At the PBE level, Va_{Zr}^{0} in tetragonal ZrHfCN in #123 (32-atom cell, from the pure elements) (remark: doubtful: it includes the strain energy of another functional's geometry) shows a formation energy of 4.84 eV.
According to PBE, a neutral F interstitial in InAlO3 in R3c (40-atom cell, from the pure elements) has a formation energy of 2.19 eV.
According to PBE, Va_{Zn}^{0} in MoSi2-type ZnTi2 in #139 (27-atom cell, Zn-rich) has a formation energy of 1.61 eV.
According to SevenNet-0+D3(BJ) (machine-learned potential), a neutral S vacancy in 2H-MoS2 in P63/mmc (24-atom cell, S-rich) has a formation energy of 3.15 eV.
At the MACE-MPA-0 (machine-learned potential) level, Ga_{Ag}^{0} in delafossite silver gallate in #166 (28-atom cell, from the pure elements) shows a formation energy of -0.37 eV.
According to PBE, Va_{P}^{0} in zinc-blende aluminium phosphide in #216 (54-atom cell, P-rich) has a formation energy of 4.12 eV.
According to PBEsol, C_{N}^{0} in hexagonal MoCrCN in #187 (32-atom cell, from the pure elements) has a formation energy of 1.03 eV.
At the PBE level, Va_{O}^{0} (next to 1 Cu) in trigonal ordered CuIn0.5Al0.5O2 in #164 (32-atom cell, from the pure elements) (remark: doubtful: it includes the strain energy of another functional's geometry) shows a formation energy of 3.13 eV.
At the LDA level, B_{N}^{0} (next to 1 Al and 3 B) in trigonal AlBN2 in #156 (36-atom cell, from the pure elements) (remark: doubtful: it includes the strain energy of another functional's geometry) shows a formation energy of 5.30 eV.
According to PET-MAD-S 1.6 (machine-learned potential), Va_{Ge}^{0} (site 1 of 4) in monoclinic Sn5Ge7 in #5 (24-atom cell, Sn-rich) has a formation energy of 1.38 eV.
According to PET-OMat-S (machine-learned potential), Va_{N}^{0} in gallium(III) nitride (36-atom cell, Ga-rich) has a formation energy of 1.78 eV.
At the MACE-MPA-0 (machine-learned potential) level, Va_{O}^{0} (next to 2 Al, 1 Ga and 1 Mg) in monoclinic ordered MgGa0.5Al1.5O4 in #12 (28-atom cell, from the pure elements) shows a formation energy of 6.50 eV.
At the LDA level, C_{i}^{0} in orthorhombic Al4NiTi in #38 (36-atom cell, from the pure elements) (remark: doubtful: it includes the strain energy of another functional's geometry) shows a formation energy of 0.36 eV.
At the r2SCAN+D3(BJ) level, a neutral S-on-Sn antisite (site 3 of 4) in Sn4SSe7 in Pm (24-atom cell, from the pure elements) shows a formation energy of 2.77 eV.
According to SevenNet-0 (machine-learned potential), P_{Nb}^{0} in tetragonal niobium monophosphide in #109 (36-atom cell, Nb-rich) has a formation energy of 4.45 eV.
According to PBE, Sr_{i}^{0} in tetragonal SrLiN in #131 (24-atom cell, from the pure elements) has a formation energy of 3.29 eV.
At the PET-OMat-S (machine-learned potential) level, a neutral Ge vacancy (site 3 of 3) in Ge3Si11 in Cm (56-atom cell, Ge-rich) shows a formation energy of 3.42 eV.
At the rev-vdW-DF2 level, Va_{Re}^{0} in tetragonal rhenium nitride tetrachloride in #79 (24-atom cell, from the pure elements) shows a formation energy of 5.35 eV.
According to LDA, Va_{Se}^{0} in tetragonal ordered ZrGeSe0.5S0.5 in #99 (24-atom cell, from the pure elements) has a formation energy of 3.53 eV.
At the PBE level, H_{i}^{0} in tetragonal Ti2ZrN3 in #139 (30-atom cell, from the pure elements) (remark: doubtful: it includes the strain energy of another functional's geometry) shows a formation energy of 2.02 eV.
At the SevenNet-l3i5+D3(BJ) (machine-learned potential) level, F_{i}^{0} in tetragonal HgNa2O2 in #139 (25-atom cell, from the pure elements) shows a formation energy of -2.13 eV.
At the PET-OMat-S (machine-learned potential) level, N_{i}^{0} in half-Heusler BiNiY (24-atom cell, from the pure elements) shows a formation energy of 1.04 eV.
At the PBE level, Va_{Ba}^{0} in Ruddlesden-Popper ZrBa2O4 (35-atom cell, from the pure elements) shows a formation energy of 7.43 eV.
According to PBE, O_{i}^{0} in orthorhombic PdPtSi2 in #31 (32-atom cell, from the pure elements) (remark: doubtful: it includes the strain energy of another functional's geometry) has a formation energy of 0.16 eV.